DFT results

- Tl2PdF6 [Fm-3m]: DFT (r2SCAN) phonon frequency ω of the strongest Raman-active mode with ω > 50 cm⁻¹ 193 cm-1, absolute Raman efficiency of the dominant line at wavenumbers greater than 50 cm⁻¹ 266.7 10⁻⁹ per cm and steradian, combined scattering efficiency of all Raman peaks above 50 cm⁻¹ (longitudinal optical phonons omitted) 445.8 10⁻⁹ per cm and steradian, contribution of the strongest Raman mode to the total peak area above 50 cm⁻¹ (without longitudinal optical modes) 60 %, highest zone-centre vibrational wavenumber excluding the longitudinal-optical (LO) shift 589 cm-1
- S3O4Cl6 [C2]: r2SCAN+D4 phonon frequency ω of the strongest Raman-active mode with ω > 50 cm⁻¹ 511 cm-1, absolute Raman efficiency of the dominant line at wavenumbers greater than 50 cm⁻¹ 778.7 10⁻⁹ per cm and steradian, combined scattering efficiency of all Raman peaks above 50 cm⁻¹ (longitudinal optical phonons omitted) 6202.6 10⁻⁹ per cm and steradian, contribution of the strongest Raman mode to the total peak area above 50 cm⁻¹ (without longitudinal optical modes) 13 %, highest zone-centre vibrational wavenumber excluding the longitudinal-optical (LO) shift 1161 cm-1
- Zn2(OH)4·3H2O [C2]: r2SCAN+rVV10 phonon frequency ω of the strongest Raman-active mode with ω > 50 cm⁻¹ 2965 cm-1, absolute Raman efficiency of the dominant line at wavenumbers greater than 50 cm⁻¹ 84.4 10⁻⁹ per cm and steradian, combined scattering efficiency of all Raman peaks above 50 cm⁻¹ (longitudinal optical phonons omitted) 300.8 10⁻⁹ per cm and steradian, contribution of the strongest Raman mode to the total peak area above 50 cm⁻¹ (without longitudinal optical modes) 28 %, highest zone-centre vibrational wavenumber excluding the longitudinal-optical (LO) shift 3756 cm-1
- K₃VO₄ (potassium orthovanadate) [P2₁/m]: DFT (r2SCAN) phonon frequency ω of the strongest Raman-active mode with ω > 50 cm⁻¹ 844 cm-1, absolute Raman efficiency of the dominant line at wavenumbers greater than 50 cm⁻¹ 69.3 10⁻⁹ per cm and steradian, combined scattering efficiency of all Raman peaks above 50 cm⁻¹ (longitudinal optical phonons omitted) 234.8 10⁻⁹ per cm and steradian, contribution of the strongest Raman mode to the total peak area above 50 cm⁻¹ (without longitudinal optical modes) 29 %, highest zone-centre vibrational wavenumber excluding the longitudinal-optical (LO) shift 858 cm-1